Calculated properties

With HSE06, we obtain for K₃Al(PO₄)₂ [C2/m] a calculated E_gap of 7.03 eV.
With r2SCAN, we obtain for Ba2La2O5 [Pnma] a band gap pressure coefficient of 34.6 meV/GPa, a calculated dE_g/d ln V of -2.31 eV, a calculated a_V (lowest direct gap) of -2.10 eV and a bulk modulus −V(∂P/∂V) of 66.8 GPa.
Calculations on RbLiScF₅ [C2/c] with r2SCAN yield an effective mass of electrons along the crystallographic c axis of 1.7 m_0.
With r2SCAN+rVV10, we obtain for RbPdPuTe₃ [P2₁/m] a mean atoms-in-molecules (AIM) basin volume for Rb of 28.6 Å³, a mean atoms-in-molecules (AIM) basin volume for Pd of 21.3 Å³, a mean atoms-in-molecules (AIM) basin volume for Pu of 21.9 Å³ and a mean atoms-in-molecules (AIM) basin volume for Te of 43.0 Å³.
Calculations on Ta₂NbIr [Fm3̄m] with r2SCAN yield a reflectivity (450 nm) of 61 %, a reflectivity (550 nm) of 64 %, a reflectivity (633 nm) of 69 % and a reflectivity (650 nm) of 70 %.
With r2SCAN+rVV10, we obtain for C₁₆H₃₀N₄O₂S₂ [P1̄] a ΔE_hull of 122 meV atom⁻¹, an E_coh of 4.37 eV per atom and a crystallographic density D_x of 1.36 g/cm^3.
Calculations on RuIr₃O₈ [Immm] with r2SCAN yield a spontaneous magnetization of 0.048 T and a spin polarization at the Fermi level of 9 %.
Calculations on CsBaPS₄ [Pnma] with r2SCAN+rVV10 yield a modulus of the barium nuclear quadrupole coupling e²Qq/h of 33.6 MHz, a highest Ba NQR frequency of 17.3 MHz, a V_zz(P) of -0.20 ×10²¹ V/m² and a P-site field-gradient asymmetry parameter of 0.77.